First-principles data

rev-vdW-DF2 run on BH2 on the (110) surface of molybdenum precovered with 7.1 fluorine atoms per nm², periodic surface cell of 1.12 square nanometres (remark: the layer rearranges into a higher form than its reference, and a lower one may exist) finished: net atoms-in-molecules (AIM) charge of the adsorbate = -0.66 e, Δφ on adsorption = -0.45 eV, highest-frequency harmonic mode of the adsorbate = 2278 cm^-1
rev-vdW-DF2 run on SiO on the (0001) surface of ruthenium precovered with 15.7 silicon atoms per nm², periodic surface cell of 1.02 square nanometres (remark: the layer is metastable) finished: net atoms-in-molecules (AIM) charge of the adsorbate = -0.64 e, Δφ on adsorption = -0.01 eV, highest-frequency harmonic mode of the adsorbate = 684 cm^-1